| Compound | Space group | Case | Theory | Remark | Result |
|---|---|---|---|---|---|
| GaInMnTe4 | I-4, tetragonal | - | HSE06 | not the ground state | calculated electronic band gap 1.6 eV |
| AsTaO4 | Pnc2 | - | RPA@r2SCAN | - | enthalpy of formation -2.2 eV per atom |
| Ga2Ag2STe3 | C2, monoclinic | at 1.5 GPa | HSE06 | - | unit-cell edge length a 12.92 Å; unit-cell parameter b 6.248 Å; c-axis length 6.104 Å; crystal density 5.804 g/cm^3; mean nearest-neighbour distance 2.480 Å |
| SnCdPb2Se4 | R3m, rhombohedral | - | OFR2 | - | enthalpy of formation -0.6 eV per atom |
| V4NiZn5O16 | C2/m, monoclinic | - | r2SCAN | - | net spin moment 0.1 μ_B/atom |
| AlCuY | C2/m, monoclinic | - | r2SCAN | - | cell volume per atom 19 Å³/atom |
| Ca2SrNAs | P4/mmm, tetragonal | - | HSE06 | - | effective mass of electrons 0.19 m0 |
| AlInAu2Pt2Ti2 | P-4m2, tetragonal | - | vdW-DF2 | - | enthalpy of formation -0.5 eV per atom |
| MgSb2 | Immm, orthorhombic | - | PBEsol | without LO-TO splitting | highest optical phonon frequency at Γ 191 cm-1 |
| NaLi2BiBr6 | R-3 | +2.25% biaxial strain in the (0001) plane, other dimensions held | PBEsol+D3 | - | strain-induced change in total energy 4.500 meV atom⁻¹; mean in-plane normal stress in the tension-positive convention 1.102 GPa |
| Cd5STe4 | I-4m2, tetragonal | - | MS1 | - | calculated minimum direct energy gap 0.881 eV |
| MoWTaNb | Pmmm, orthorhombic | - | r2SCAN | - | DOS near EF (about ±0.2 eV) 0.653 states/eV per atom; average band velocity magnitude at EF 7.167 10⁵ m/s; isotropically averaged Drude plasma energy 7.954 eV; ρ × λ (directional average) 6.997 10⁻¹⁶ Ω m² |